First-principles data

* TiSnSe4(1 1 0) surface (space group Imma), thickness t = 7.8 Å: PBEsol surface energy 0.29 J/m2